First-principles data

compound & symmetry & theory & result \\
\hline
(112) orthorhombic LaMoO3 surface & #62 & r²SCAN & specific surface energy 1.43 J/m² \\
monoclinic Ti2TaC & #12 & r²SCAN & volume per atom 14.7 Å^3/atom \\
orthorhombic NbNi3Se5 & #62 & r2SCAN+rVV10 & net magnetization 0.00 μB/atom \\
orthorhombic LuFe10Ge2 & #71 & r²SCAN & volume per atom 13.2 Å^3/atom \\